DFT results

B3LYP-D4/C-PCM with 12 explicit outer waters gives [RuO4(OH)]⁻ dissolved in water (TBP geometry, singlet) (remark: a relaxation didn't converge) a mean Ru=O distance of 1.698 Å, a mean Ru–OH bond distance of 2.276 Å, an average hydrogen-bond number ⟨NHB⟩ (donor: solute, acceptor: outer waters) of 0.3 and an average number of hydrogen bonds accepted from outer-sphere water molecules of 4.

B3LYP-D4/C-PCM with 12 explicit outer waters gives [RuO2(OH)(H2O)2]⁺(aq) (TBP geometry, singlet) (remark: a closed shell was kept, though an open one is lower) a mean Ru=O distance of 1.677 Å, a mean Ru–OH bond distance of 1.876 Å, a mean Ru–O(H2O) bond length of 2.071 Å, an average hydrogen-bond number ⟨NHB⟩ (donor: solute, acceptor: outer waters) of 5 and an average number of hydrogen bonds accepted from outer-sphere water molecules of 1.5.